First-principles data

a free-standing (100) film of 2 cation layers cut from cubic (Fm-3m) HfO2 (bare, held to its symmetry) was studied in one-shot HSE06 on r2SCAN+rVV10 orbitals and geometries (remark: this method missed its lab check; keeps its phase only while its symmetry is held; the k-mesh can miss a band edge), where its ionisation energy (from the bulk band edge, mean of both faces) equals 9.36 eV. Within HSE06 on r2SCAN+rVV10 geometries, a freestanding (100)-oriented film of θ-phase Al2O3 (C2/m, 3 cation layers thick) (indices based on a 11.8 × 2.9 × 5.6 Å unit cell, bare surfaces) (remark: not checked against measurements; the k-mesh can miss a band edge) is found to have an ionisation energy (face with the higher vacuum level) of 9.34 eV, an ionisation energy (face with the lower vacuum level) of 6.65 eV, an electron affinity (face with the higher vacuum level) of 4.46 eV, an electron affinity (face with the lower vacuum level) of 1.77 eV and a computed band gap (counting any surface states) of 4.88 eV. a freestanding rutile-type SnO2 (P42/mnm) nanosheet with (101) faces and a thickness of 6 cation layers (27 Å² surface cell, 1 HCl added to each of the top and bottom faces) was studied in r2SCAN+rVV10 (remark: not checked against measurements; sensitive to the arrangement of H; the k-mesh can miss a band edge), where its ionisation energy (mean of both faces) equals 8.20 eV, its electron affinity (mean of both faces) equals 6.27 eV and its computed band gap (counting any surface states) equals 1.92 eV. a freestanding 6-cation-layer (100) slab cleaved from bulk C2/m β-Ga2O3 (indices based on a 12.2 × 3.0 × 5.8 Å unit cell, 2×1 supercell, coverage of 2 NH3 per 35 Å² on each side) was studied in r2SCAN+rVV10 (remark: not checked against measurements; some molecules are loosely bound and turn easily; sensitive to the arrangement of H; the k-mesh can miss a band edge), where its ionisation energy (mean of both faces) equals 5.19 eV, its electron affinity (mean of both faces) equals 2.26 eV and its computed band gap (counting any surface states) equals 2.92 eV. Within one-shot HSE06 on r2SCAN+rVV10 orbitals and geometries, a free-standing (100) film of 6 cation layers cut from antipolar orthorhombic (Pbca) ZrO2 (indexed on a 10.1 × 5.3 × 5.1 Å cell, at -3% biaxial strain, bare) (remark: not checked against measurements; the k-mesh can miss a band edge) is found to have an ionisation energy (mean of both faces) of 8.45 eV, an electron affinity (mean of both faces) of 3.29 eV and a computed band gap (counting any surface states) of 5.16 eV. an unsupported 5-cation-layer Hf0.5Zr0.5O2 (100) slab cleaved from the monoclinic P21/c phase (Hf and Zr ordered on alternating planes, unpassivated) was studied in r2SCAN+rVV10 (remark: the same calculation in HSE06 missed its lab check; the k-mesh can miss a band edge), where its ionisation energy (from the bulk band edge, face with the higher vacuum level) equals 7.83 eV and its ionisation energy (from the bulk band edge, face with the lower vacuum level) equals 7.60 eV. a substrate-free HfO2 film 6 cation layers thick, cut parallel to the (101) plane of the tetragonal P42/nmc crystal (indexed on a 3.6 × 3.6 × 5.2 Å cell, bare, doped with 1 La for Hf and 1 interstitial H per 45 Å² cell, dopants in the second cation layer) was studied in one-shot HSE06 on r2SCAN+rVV10 orbitals and geometries (remark: not checked against measurements; the doped film is only metastable; the k-mesh can miss a band edge), where its ionisation energy (face near the dopants) equals 7.77 eV, its ionisation energy (far face) equals 7.68 eV, its electron affinity (face near the dopants) equals 2.28 eV, its electron affinity (far face) equals 2.19 eV and its computed band gap (counting any surface states) equals 5.49 eV. Within r2SCAN+rVV10, a free-standing (001) film of 6 cation layers cut from anatase (I41/amd) TiO2 (2×2 cell, with 3 NH3 taken up on each face per 57 Å² cell) (remark: not checked against measurements; sensitive to the arrangement of H; the k-mesh can miss a band edge) is found to have an ionisation energy (face with the higher vacuum level) of 5.31 eV, an ionisation energy (face with the lower vacuum level) of 4.74 eV, an electron affinity (face with the higher vacuum level) of 2.97 eV, an electron affinity (face with the lower vacuum level) of 2.41 eV and a computed band gap (counting any surface states) of 2.33 eV. Within one-shot HSE06 on r2SCAN+rVV10 orbitals and geometries, a free-standing rock-salt (Fm-3m) MgO(110) slab with 10 cation layers (2 × (NH in place of O) per 50 Å² on each face, 2×2 supercell) (remark: this method missed its lab check; sensitive to the arrangement of H; the k-mesh can miss a band edge) is found to have an ionisation energy (from the bulk band edge, face with the higher vacuum level) of 6.87 eV and an ionisation energy (from the bulk band edge, face with the lower vacuum level) of 6.65 eV. a freestanding (110) film of cubic-phase CeO2 (fluorite, space group Fm-3m) with a thickness of 7 cation layers (adsorbate-free) was studied in r2SCAN+rVV10 (remark: not checked against measurements; the k-mesh can miss a band edge), where its ionisation energy (mean of both faces) equals 5.08 eV, its electron affinity (mean of both faces) equals 3.32 eV and its computed band gap (counting any surface states) equals 1.77 eV. Within r2SCAN+rVV10, an unsupported 6-cation-layer (001) slab cleaved from ferroelectric o-HfO2 (Pca21) (polar axis c, 1×2 cell, with 2 × (OH⁻ added on the positive face and H⁺ added on the negative face), doped with 1 Al for Hf and 1 interstitial H per 52 Å² cell, dopants in the middle layers) (remark: not checked against measurements; sensitive to the arrangement of H; the k-mesh can miss a band edge) is found to have an ionisation energy (polarization's positive face) of 6.96 eV, an ionisation energy (polarization's negative face) of 5.80 eV, an electron affinity (polarization's positive face) of 2.81 eV, an electron affinity (polarization's negative face) of 1.64 eV and a computed band gap (counting any surface states) of 4.16 eV. free-standing wz-AlN(10-10) (bulk space group P6_3mc, thickness of 3 cation layers) (adsorbate-free) was studied in HSE06 on r2SCAN+rVV10 geometries (remark: this method missed its lab check; it may have no barrier to the lower form; only metastable; the k-mesh can miss a band edge), where its ionisation energy (from the bulk band edge, mean of both faces) equals 6.75 eV. Within one-shot HSE06 on r2SCAN+rVV10 orbitals and geometries, a freestanding rutile-type GeO2 (P42/mnm) nanosheet with (110) faces and a thickness of 4 cation layers (under +2% biaxial strain, clean surfaces) (remark: this method missed its lab check; the k-mesh can miss a band edge) is found to have an ionisation energy (from the bulk band edge, mean of both faces) of 9.24 eV. Within one-shot HSE06 on r2SCAN+rVV10 orbitals and geometries, free-standing wz-GaN(10-10) (bulk space group P6_3mc, thickness of 6 cation layers) (2×1 supercell, 2 H2O adsorbed on each surface per 33 Å² cell) (remark: not checked against measurements; sensitive to the arrangement of H; the k-mesh can miss a band edge) is found to have an ionisation energy (mean of both faces) of 7.04 eV, an electron affinity (mean of both faces) of 3.54 eV and a computed band gap (counting any surface states) of 3.50 eV.